Calculated properties

| Compound | Space group | Method | Result |
|---|---|---|---|
| TaFeCo | Imma | r2SCAN meta-GGA | states at the Fermi level per eV per atom of its element (Ta 5d) 1.58; states at the Fermi level per eV per atom of its element (Fe 3d) 0.73; states at the Fermi level per eV per atom of its element (Co 3d) 0.84 |
| Sr2RuRhGe2 | P-4m2 | r2SCAN meta-GGA | states at the Fermi level per eV per atom of its element (Sr 4d) 0.68; states at the Fermi level per eV per atom of its element (Ru 4d) 0.62; states at the Fermi level per eV per atom of its element (Rh 4d) 0.33; states at the Fermi level per eV per atom of its element (Ge 4s) 0.026; states at the Fermi level per eV per atom of its element (Ge 4p) 0.31 |
| TaGeSi | P3212 | r2SCAN meta-GGA | states at the Fermi level per eV per atom of its element (Ta 5d) 0.79; states at the Fermi level per eV per atom of its element (Ge 4s) 0.031; states at the Fermi level per eV per atom of its element (Ge 4p) 0.14; states at the Fermi level per eV per atom of its element (Si 3p) 0.14 |
| W3Mo4 | I4/mmm | r2SCAN meta-GGA | states at the Fermi level per eV per atom of its element (W 5d) 0.41; states at the Fermi level per eV per atom of its element (Mo 4d) 0.49 |
| Sr2ScPt4Zn3 | P-4m2 | r2SCAN meta-GGA | states at the Fermi level per eV per atom of its element (Sr 4d) 0.47; states at the Fermi level per eV per atom of its element (Sc 3d) 1.13; states at the Fermi level per eV per atom of its element (Pt 5d) 0.16; states at the Fermi level per eV per atom of its element (Zn 3d) 0.010 |
| Ag2TeSe3 | Cc | r2SCAN+rVV10 | states at the Fermi level per eV per atom of its element (Ag 4d) 0.018; states at the Fermi level per eV per atom of its element (Te 5s) 0.007; states at the Fermi level per eV per atom of its element (Te 5p) 0.097; states at the Fermi level per eV per atom of its element (Se 4p) 0.059 |
| HfCu12 | I4/mmm | r2SCAN meta-GGA | states at the Fermi level per eV per atom of its element (Hf 5d) 1.11; states at the Fermi level per eV per atom of its element (Cu 3d) 0.11 |
| HfSe | P-6m2 | r2SCAN meta-GGA | states at the Fermi level per eV per atom of its element (Hf 5d) 0.12; states at the Fermi level per eV per atom of its element (Se 4p) 0.002 |